First-principles data

[DFT (LDA)] trigonal RuIrCo (P3m1), (11-20) slab, 6.6 Å film: work function = 4.88 eV
[DFT (LDA)] hexagonal VSiC2 (P6_3mc), neutral Si(C) center (next to 3 Si and 1 V), 32-atom cell: D(E) averaged from about 0.4 eV below to about 0.4 eV above E_F = 0.534 states/eV per atom
[PET-OMat-S (machine-learned potential)] trigonal magnesium germanium nitride (MgGeN2) (P3m1), (11-20) slab, 4.9 Å film: surface energy γ = 1.24 J/m²
[SevenNet-0 (machine-learned potential)] Mg2AlInP2O10 (P21), neutral O vacancy (site 5 of 10), 32-atom cell, from the pure elements: defect formation energy = 5.44 eV
[DFT (PBEsol)] SrPd2As2 (P4/nmm), (100) surface, 6.6 Å film: D(E) averaged from about 0.2 eV below to about 0.2 eV above E_F = 0.669 states/eV per atom
[DFT (PBE)] Nb2C, (10-10) film, about 11 Å thick, with Ta for the outermost Nb: work function = 3.64 eV
[HSEsol] rhombohedral InGaAsSb (R3m), Ti(In) center, 1 in 7 (remark: doubtful): M_tot per cell = 1 μB, largest atomic spin magnetic moment = 0.044 μB
[DFT (PBE)] orthorhombic VPtNi (Pmmm), (110) slab, 6.4 Å film: work function = 4.85 eV